{"formula": "SiO₂(101) (α-cristobalite, single SiOH: 4.9 nm⁻²)", "case": "F atom (bonded to Al) of intact adsorbed AlF3, surface coverage 0.61 nm⁻²", "xc": "r2SCAN on r2SCAN+rVV10 geometries", "ground-state Bader charge of F [e]": -0.84, "Bader charge on core-ionised F, counting the hole's positive charge [e]": 0.03, "change in adsorbate Bader electron population from the ground state to the core-hole state (overestimates electron transfer)": 0.07}